Simulation summary

| Crystal | Symmetry | System | Functional | Remark | Result |
|---|---|---|---|---|---|
| reaction Co(tmeda)Cl2* → Co(CH3N(CH2)CH2CH2N(CH3)CH3)Cl2* + H* on Si-terminated CoSi2(111) | - | tmeda: tetramethylethylenediamine | rev-vdW-DF2 | this method puts whole depositions too far uphill | surface reaction energy ΔE, each adsorbate in its own cell 0.00 eV |
| reaction 2 NiCp(NO)(g) + 5 [Al(CH3)2Cl]2(g) + 25/2 H2(g) → Ni2Al3(s) + 2 AlCp(g) + 5 Al(CH3)Cl2(g) + 15 CH4(g) + 2 NH3(g) + 2 H2O(g) | - | - | rev-vdW-DF2 | this method missed its lab check, putting depositions too far uphill | reaction energy (electronic) -10.76 eV; Gibbs free energy of reaction at 200 °C and 1 bar partial pressure of each gas -13.25 eV; Gibbs free energy of reaction at 300 °C and 1 bar partial pressure of each gas -14.11 eV; Gibbs free energy of reaction at 400 °C and 1 bar partial pressure of each gas -14.91 eV |
| MoF6 adsorbed on the silicon-terminated (112) face of tetragonal MoSi2 already covered with 4.8 iodine atoms per square nanometer | - | 1.24 nm² cell | rev-vdW-DF2 | the surface itself rearranges; the layer rearranges into a higher form than its reference, and a lower one may exist; a ligand has nearly left the adsorbed molecule | d_min(F–Si), adsorbate F to surface Si 1.69 Å; largest Mo-F bond length inside the adsorbate 2.37 Å |
| Hf0.5Zr0.5O2:Pr (Pca2₁, 18.8% cation-site substitution, 4.69% of O sites vacant for charge balance) | - | stress-free, one quasi-random Hf13Zr13Pr6O61 cell | r2SCAN+rVV10 | the polar phase is strongly distorted | mean Born charge of praseodymium 4.14 e; mean Born charge of hafnium 5.20 e; mean Born charge of zirconium 5.29 e; mean Born charge of oxygen -2.64 e |
| amorphous In-Zn oxide (In:Zn = 5:1) | - | In atom (bonded to 5 O; 2.69 Å from the defect) at an O vacancy holding two H (charge +2; as one H on metal and a hydroxyl; the missing O was bonded to 2 In and 1 Zn; nearest metals Zn at 1.9 Å, In at 2.3 Å, In at 2.5 Å, Zn at 2.7 Å and In at 3.4 Å) | DFT-r2SCAN | such values missed their lab check, which had only other elements; a learned potential made the glass | C_Q(¹¹⁵In) 296 MHz; η_Q 0.44 |
| a-InGaZnO (In:Ga:Zn = 1:4:1) | - | Ga atom (bonded to 4 O; 2.69 Å from the defect) at interstitial H (charge -1; as a hydroxyl; nearest metals Ga at 2.3 Å, Ga at 2.4 Å, Ga at 2.6 Å, Ga at 2.7 Å and Ga at 2.8 Å) | DFT-r2SCAN | such values missed their lab check; a learned potential made the glass; metals trap two of the electrons, and in HSE06 such forms are almost never as stable as charge +1; includes a lasting rearrangement of the glass | ⁷¹Ga quadrupolar coupling constant C_Q 18.6 MHz; η_Q 0.43 |
| single P atom adsorbed on clean GaN(10-10) | - | - | HSE06//r2SCAN+rVV10 | the same calculation in r2SCAN+rVV10 missed its lab check on barriers; the program warned about an electronic state; may depend on the cell and k-mesh | lowest-barrier direction's hop activation energy 1.782 eV |
| amorphous InGaZnO4 | - | metal atom (of those within 4 Å) whose 1s level changes most at an O vacancy (charge +2) | DFT-r2SCAN | such values missed their lab check, which had only other elements; a learned potential made the glass; some sites include a lasting rearrangement of the glass | mean abs(C_Q) of ¹¹⁵In over 24 sites where the atom is In 254 MHz; unsigned quadrupolar coupling C_Q of the ¹¹⁵In nucleus, lowest value among 24 sites where the species is In 139 MHz; highest absolute value of C_Q(¹¹⁵In) across 24 sites occupied by indium 395 MHz; site-to-site variation in the absolute ¹¹⁵In quadrupole coupling constant C_Q (1σ, 24 indium sites) 83 MHz; ¹¹⁵In NMR quadrupolar coupling magnitude abs(C_Q), averaged over the 9 sites with 4 In–O bonds each 288 MHz; ¹¹⁵In NMR quadrupolar coupling magnitude abs(C_Q), averaged over the 15 sites with 5 In–O bonds each 233 MHz |
| AlN | - | (Mg(Al) + Sc(Al)) complex, charge 0, spin 1/2, about Cs symmetry, nucleus: N with 4 Al at 1.89 Å, 2.9 Å from the atom with the most spin, mean of 2 alike | r2SCAN on HSE06 geometries | - | ¹⁴N quadrupole coupling constant e²qQ/h 0.35 MHz; net unpaired spin inside the atomic Voronoi polyhedron 0.058 electrons |
| cleavage of the Si–Si bond in the Si cluster model Si(SiH3)F2-SiH3 by aqueous F⁻ | - | 1 further explicit water, etchant at 1 mol/L, associative path | r2SCAN-D4/SMD//B3LYP-D4 | this method missed its lab check; no saddle was found, so a constrained structure stands in for it; in ωB97M-V/SMD it lies below a neighboring minimum, so is no barrier from that side; with so few waters the separated reactants lie too high, so the etchant seems too reactive | ΔG‡(TS1) vs. separated reactants (Si–F formation, 25 °C) 24.0 kJ/mol; free energy of the second transition state (Si–Si bond breaking) with respect to the isolated reactants at 25 °C 2.8 kJ/mol |
| monoclinic Ga2O3 | - | (Ca(Ga) + In(Ga)) complex, charge +1, spin 1, on the Ga site with 6 O at a mean 2.00 Å and the Ga site with 6 O at a mean 2.00 Å, about C1 symmetry, nucleus: In with 6 O at 2.07 to 2.22 Å, part of the defect, 3.76 Å from the atom with the most spin | r2SCAN on HSE06 geometries | - | NQCC of ¹¹⁵In 121 MHz; net unpaired spin inside the atomic Voronoi polyhedron 0.000 electrons |
| a shorted capacitor of polar (Pca21) HfO2 (111) between Ru(0001) electrodes | - | 6 cation planes thick, hcp Ru strained to fit the film, abrupt single-domain model, polarization counted from cubic fluorite, with 1/2 O removed for each outermost cation at its top interface, polarized toward the top interface | PBEsol with a finer k-mesh on r2SCAN+rVV10 geometries | the same calculation in HSE06 missed its lab check | electron Schottky barrier height with polarization pointing away from the interface 1.73 eV; electron injection barrier at the electrode to which the polarization points 1.58 eV; Schottky barrier for holes Φ_Bp (P away from the contact) 2.62 eV; p-type SBH (polarization into the interface) 2.77 eV |
| ZrO2:Nd (Pca2₁, 6.25% cation-site substitution, 1.56% of O sites vacant for charge balance) | - | (001) film at -2% biaxial strain, one quasi-random Zr30Nd2O63 cell, uniform polarization reversal with oxygen crossing the cation planes, through Pbcm | DFT (LDA) | not checked against measurements | ferroelectric switching barrier 122.7 meV per formula unit; ΔE(reversed − initial), same dopant site occupancy 3.2 meV per formula unit; spontaneous polarisation along c, taken as half the switched charge 66.3 μC/cm2 |
| ordered Mg0.5Zn0.5Se | P-4m2 | potassium-for-zinc substitution, chemically ordered alloy | DD-RSH-CAM | a lower state may be missing; this method missed its lab check | double donor level (+2/+1) above E_v 0.31 eV; double donor level (+2/+1) below E_c 3.44 eV |
| aqueous-phase hydrolysis of the Si–O linkage in Si(CH3)2(OH)-OSiH3, a cluster mimicking a low-dielectric-constant organosilicate, with the assistance of NH3 | - | 3 further explicit waters, etchant at 1 mol/L, associative path | LC-ωPBE-D3(BJ)/SMD//B3LYP-D4 | this method missed its lab check; the change with temperature is unreliable | log10(k_Eyring/s⁻¹) per bond at 80 °C with 1 mol/L etchant -1.4 |
| zinc-blende SiGe | - | Cd(Si), an ordered alloy, charge -1, spin 1/2, about Cs symmetry, nucleus: Si with 4 Ge at 2.39 to 2.41 Å, 6.2 Å from the atom with the most spin, mean of 2 alike | DFT-HSE06 | sensitive to the k-mesh | net unpaired spin inside the atomic Voronoi polyhedron 0.027 electrons; s contribution to the site's PAW-sphere spin magnetisation 0.001 electrons; p-orbital spin population in the atom's PAW sphere 0.011 electrons; N_d↑ − N_d↓ in the atom's PAW sphere 0.001 electrons |
| oxygen vacancy in amorphous In–Ga–Zn–O (In:Ga:Zn = 10:1:1) | - | 177-atom sample no. 1 | r2SCAN + transition-state theory | a learned potential made the glass; not checked against measurements; a lower path may be missing | activation energy of diffusion for the defect in the +2 charge state, 100–400 °C 1.55 eV; log10 of the diffusion prefactor in cm²/s (charge +2, 100 to 400 °C) -0.9 |
| CaTiO3 (perovskite, 8 f.u. cell, 6 Nd in place of Ca, 6 Al in place of Ti) | - | one quasi-random cell, stress-free, space group Pm, pseudocubic axes a ≤ b ≤ c | DFT-PBEsol | the same calculation in PBEsol on the r2SCAN+rVV10 structure missed its lab check | aa component of the electronic dielectric tensor 4.85; ε_∞ (E ∥ b) 4.87; optical dielectric constant along the c axis 4.82 |
| HF-mediated cleavage of the Si–N bond in the Si-rich SiN_x cluster Si(SiH3)3–NHSiH3 in aqueous solution | - | 3 further explicit waters, etchant at 1 mol/L, associative path | r2SCAN-D4/SMD//B3LYP-D4 | this method missed its lab check; ωB97M-V's Si-N barriers are far below those from measured etch rates | free energy of activation ΔG_act (25 °C, max. rise from reactants or any prior minimum) 60.7 kJ/mol; log10(k_Eyring/s⁻¹) per bond at 25 °C with 1 mol/L etchant 2.2 |
| C | Fd-3m | Be on C's site next to interstitial H, charge 0, Cs symmetry, local vibrational mode: the 2nd highest of 3 | DFT-r2SCAN | may depend on the cell's size and k-points | fraction of the mode's kinetic energy localized on the defect's H atom 0.85; mode KE fraction on one C (1.10 Å from defect H) 0.08; fraction of the mode's kinetic energy localized on the defect's Be atom 0.06; tilt of the defect H atom's oscillation direction away from ⟨111⟩ 16 ° |
| amorphous ternary oxide containing indium and zinc in a mole ratio of 1 to 1 | - | O atom (bonded to 2 In and 2 Zn; 2.82 Å from the defect) at an O vacancy (charge 0; the missing O was bonded to 1 In and 3 Zn; nearest metals In at 1.5 Å, Zn at 1.9 Å, Zn at 2.2 Å, Zn at 2.9 Å and Zn at 3.3 Å) | HSE06 on r2SCAN geometries | such values missed their lab check; a learned potential made the glass | oxygen-17 quadrupolar coupling C_Q -1.26 MHz |
| bare β-Si3N4(0001) | - | O atom (bonded to C and Al, and to Si of the surface) of intact adsorbed AlMe2(OiPr), coverage 0.67 per nm² | r2SCAN ΔSCF on r2SCAN+rVV10 geometries | its lab check passed, but had no case like this; the surface is metastable, as it has a lower form; at best metastable, as a reacted form is lower | E_B(O 1s) (adsorbate-free surface E_vac = 0, calibrated to one experimental line) 539.14 eV |
| Y2O3 with an amorphous structure | - | one He atom, at one cell's bottleneck, in a ring of 3 Y and 3 O atoms, centred 1.77 Å from the nearest atom of the undisturbed glass, closest contact He to O 2.06 Å | PBE0-D3(BJ) on r2SCAN+rVV10 geometries | not checked against measurements; a learned potential made the glass; bonds of the glass change; counted from a lower form of the glass | permeation activation energy E_P (maximum along the most favorable pathway through the glass, measured from the free gas) 1.57 eV; activation energy for diffusion, from the most stable site to the top of the easiest path through the glass 1.37 eV |
| hexagonal BN | - | (Si(B) + v(B)) complex, at the measured lattice, charge -1, spin 1/2, about C1 symmetry, nucleus: B with 3 N at 1.40 to 1.47 Å, 1.4 Å from the atom with the most spin | DFT-HSE06 | in a test radical the isotropic part was over 25% off the all-electron value | isotropic hyperfine parameter a for ¹¹B -8.73 MHz; axial part b of the boron-11 hyperfine tensor (where A∥ = a + 2b) 4.84 MHz |
| rhombohedral (R3m) InGaZnO4 in which 4% of the Zn is replaced by Ti ([Ti] = 4.9×10²⁰ cm⁻³) | - | crystal with Ga and Zn in separate layers, periodic array of neutral dopants, at the undoped r2SCAN lattice, no spin-orbit coupling | TASK on r2SCAN geometries | not checked against measurements | first moment of the lowest Ti d conduction-band level above the VBM 3.84 eV; minimum energy of the lowest Ti d level in the CB, measured from the valence band maximum 3.81 eV; lowest CB-resonant Ti d band top above the valence-band top 3.87 eV; lowest CB Ti d level occupation 2 %; Ti character of the lowest Ti d-derived conduction-band level 76 % |
| NiGe | Pnma, no. 62 | MnP-type structure, axes b < a < c, in shear on (010) along [001], other stresses relaxed | DFT-PBEsol | the same calculation in r2SCAN missed its lab check | ideal shear strength (first maximum of the true stress) 5.72 GPa |
| reaction MoH(Cp)* → MoH* + (Cp)* on Si-terminated Mo5Si3(110) | - | - | harmonic transition-state theory on rev-vdW-DF2 | this method missed its lab check on barriers; the saddle has no imaginary mode on a rigid slab | log10 k_f(200 °C) in s⁻¹ -15.7; log10 k_f(300 °C) in s⁻¹ -10.6; log10 k_f(400 °C) in s⁻¹ -7.1; log10(k_rev/s⁻¹) at 300 °C, per site at unit coverages 10.8 |
| clean Si0.5Ge0.5(001)-(2×1) at the in-plane lattice constant of Si (−2.0% strain) | - | reaction Sn (adatom) + Si (top layer) → Sn (top layer) + Si (adatom) (an adatom's exchange into the top layer), 2.36 nm² cell | transition-state theory on RPBE//r2SCAN+rVV10 | not checked against measurements; a structure isn't fully relaxed; one random arrangement of the alloy | log k (base 10, s⁻¹), 400 °C 1.4; log k (base 10, s⁻¹), 600 °C 4.0; log k (base 10, s⁻¹), 800 °C 5.6; log k (base 10, s⁻¹), 1000 °C 6.8 |
| gas-phase formation of TaH2F3 and SiH3F from TaHF4 and SiH4 via ligand exchange | - | - | ωB97M-V//ωB97X-D3(BJ) | not checked against measurements | 298 K reaction enthalpy 61.9 kJ/mol; free enthalpy of reaction Δ_rG at 100 °C and 1 bar 56.7 kJ/mol; free enthalpy of reaction Δ_rG at 200 °C and 1 bar 55.5 kJ/mol; free enthalpy of reaction Δ_rG at 300 °C and 1 bar 54.2 kJ/mol; free enthalpy of reaction Δ_rG at 400 °C and 1 bar 53.0 kJ/mol |
| AlGa3P4 | P-43m, no. 215 | Ta(Ga), an ordered alloy | DD-RSH-CAM | - | nearest-neighbour Ta–P distance, charge state -1 2.43 Å; displacement of Ta from the lattice site in charge state -1 0.08 Å |
| surface dissociation step CH3CH2CH2CH* + * → CH3CH2CH2C* + H* on Al/Ru-terminated RuAl(110) | - | - | r2SCAN+rVV10//rev-vdW-DF2 | the same calculation in rev-vdW-DF2 missed its lab check; no saddle was found on the path; the slab's lower magnetic state isn't used | activation energy along the proposed path, from the adsorbed reactant 0.23 eV |
| GaN (hexagonal, P63mc) with 2.78% Cl occupancy on the N site (1.2×10²¹ cm⁻³) | - | periodic array of neutral dopants, at the undoped r2SCAN lattice, no spin-orbit coupling | TASK on r2SCAN geometries | not checked against measurements | root-mean-square matrix element for electron scattering by dopants, multiplied by the cell volume, at wavevector transfer 0.61 Å⁻¹ and 1.21 eV from the band edge 110 eV Å³ |